DFT results

| crystal | system | functional | remark | result |
|---|---|---|---|---|
| an O vacancy near the interface of Al2O3 on Al0.25Ga0.75N(0001) | 3.6 Å into the amorphous Al2O3 from interface 1, the Ga face, (0001), of Al0.25Ga0.75N against Al2O3, at a site bonded to 3 Al | TASK | one site in one model; a metastable level in HSE06; includes a wider rearrangement of the stack; not converged with the cell's size; a lower structure may be missing; the same calculation in HSE06 missed its lab check | +2/+1 trap level above the Al₀.₂₅Ga₀.₇₅N valence band edge 2.73 eV |
| dangling bond on an N atom bonded to three Ga, near SiO₂/polar-Al₀.₂₅Ga₀.₇₅N interfaces | d = 1.1 Å into Al₀.₂₅Ga₀.₇₅N, interface 2: N-polar Al₀.₂₅Ga₀.₇₅N(0001̄)/SiO₂ | HISS | one site in one model; the same calculation in HSE06 failed its lab check on Si and SiC | 0/-1 trap level above the Al₀.₂₅Ga₀.₇₅N valence band edge 2.40 eV |
| N vacancy close to the Si₃N₄/Al₀.₂₅Ga₀.₇₅N interface for the two polar orientations of Al₀.₂₅Ga₀.₇₅N | interface 2 between Al₀.₂₅Ga₀.₇₅N (N face, (0001̄)) and amorphous Si₃N₄, 4.0 Å into the Si₃N₄, 3 Si nearest neighbours | HISS | one site in one model; a metastable level in HSE06; the defect moves or rebonds away from this site; the same calculation in HSE06 missed its lab check | 0/-1 trap level above the Al₀.₂₅Ga₀.₇₅N valence band edge 3.21 eV |